Simulation summary

NbCoP (Pnma) by DFT (r2SCAN) => highest phonon frequency 421 cm-1, mean phonon frequency 254 cm-1, Debye temperature of the mean phonon frequency 487 K, widest phonon gap 79 cm-1, zero point energy 47.2 meV/atom, isochoric specific heat at 298 K 0.357 J/(g K)
Ca2NH (Fd-3m) by DFT (r2SCAN) => highest phonon frequency 839 cm-1, highest longitudinal phonon frequency at gamma 839 cm-1, mean phonon frequency 370 cm-1, Debye temperature of the mean phonon frequency 710 K, widest phonon gap 102 cm-1, zero point energy 68.8 meV/atom
BaW2O6 (C2/m) by r2SCAN+U => highest phonon frequency 778 cm-1, highest longitudinal phonon frequency at gamma 765 cm-1, mean phonon frequency 348 cm-1, Debye temperature of the mean phonon frequency 667 K, widest phonon gap 40 cm-1, zero point energy 64.7 meV/atom
NbP (I41md) by DFT (r2SCAN) (remark: may be too low, without LO-TO splitting) => highest phonon frequency 414 cm-1
Ca5TaN5 (Pbcm) by DFT (r2SCAN) => highest phonon frequency 830 cm-1, highest longitudinal phonon frequency at gamma 830 cm-1, mean phonon frequency 313 cm-1, Debye temperature of the mean phonon frequency 600 K, widest phonon gap 123 cm-1, zero point energy 58.2 meV/atom
Ni2GaO4 (Fd-3m) by r2SCAN+U (remark: may be too low, without LO-TO splitting) => highest phonon frequency 689 cm-1
ordered GeSe0.5S1.5 (Cm) by r2SCAN+rVV10 => highest phonon frequency 441 cm-1, highest longitudinal phonon frequency at gamma 441 cm-1, mean phonon frequency 214 cm-1, Debye temperature of the mean phonon frequency 411 K, widest phonon gap 21 cm-1, zero point energy 39.9 meV/atom
RhTe (P63/mmc) by DFT (r2SCAN) => highest phonon frequency 214 cm-1, mean phonon frequency 121 cm-1, Debye temperature of the mean phonon frequency 232 K, widest phonon gap 0 cm-1, zero point energy 22.5 meV/atom, isochoric specific heat at 298 K 0.210 J/(g K)